DFT results

the learned potential PET-MAD, at its own relaxed structure and not DFT's predicts that monoclinic BaZnSb2O5 [C2/c, monoclinic] has a volume in a learned potential, at its own relaxed structure of 18.49 Å³ per atom, a formation energy in a learned potential, at its own relaxed structures of -1.872 eV per atom and an energy above rivals in a learned potential, at its own relaxed structures of 33 meV per atom.